[transition-state theory on HSE06-D3(BJ)//r2SCAN+rVV10] non-crystalline SiO2 with 4.1 surface OH groups per square nanometer, reaction O-H* + Ru(C6H6)(chd) → O-Ru(C6H6)(chd·H)* (Ru(C6H6)(chd) = (benzene)(1,3-cyclohexadiene)ruthenium) at a full inhibitor layer of (dimethylamino)trimethylsilane (bound by SiMe3(NMe2) + H* → SiC3H9* + C2H7N; 2.8 per nm²), less one molecule per cell,, surface cell area 1.45 nm², p = 10 Pa (remark: not checked against measurements; an unconfirmed saddle; one patch of a glass that a learned potential made; the slab has a lower form; with estimated vibrations): Arrhenius activation energy at 250 °C, relative to the adsorbed state = 1.45 eV, log10 of the first-order rate constant for reaction of the adsorbed species, in s⁻¹, at 250 °C = -1.5, log10(k_rev/s⁻¹) at 250 °C = 8.0, log10 of the forward rate per site in s⁻¹ at 250 °C, ignoring the reverse reaction = -9.1
[transition-state theory on HSE06-D3(BJ)//r2SCAN+rVV10] NH2/NH-terminated amorphous Si3N4 (4.3 NH2/nm², 4.3 NH/nm²), reaction N-H* + MoO2Cl2 → N-MoO2Cl* + HCl at a full inhibitor layer of benzoic acid (bound by PhCOOH + NH2* → C7H5O2* + NH3; 4.3 per nm²), less one molecule per cell,, surface cell area 1.16 nm², p = 10 Pa (remark: not checked against measurements; an unconfirmed saddle; its edge-sharing tetrahedra may be unusually reactive; one patch of a glass that a learned potential made; the slab has a lower form; with estimated vibrations): Arrhenius activation energy at 400 °C, relative to the adsorbed state = 0.97 eV, log10 of the first-order rate constant for reaction of the adsorbed species, in s⁻¹, at 400 °C = 4.7, log10(k_rev/s⁻¹) at 400 °C = 10.9, log10 of the reactive uptake coefficient at 400 °C = -7.1